| Compound | Case | Theory | Remark | Molecular E_ads, negative for exothermic adsorption [eV] |
|---|---|---|---|---|
| SiOCH model surface of methylated a-SiO2 (2.8 Si-CH3/nm², 1.4 OH/nm²) | tricarbonyl(2,3-dimethylbutadiene)ruthenium adsorbed on a full inhibitor layer of acetic acid (bound by AcOH + OH* → C2H3O2* + H2O; 0.7 per nm²), simulation cell cross-section 1.45 nm² | ωB97M-V//r²SCAN+rVV10 | not checked against measurements; one patch of a glass that a learned potential made; the slab may have a lower form | -0.67 |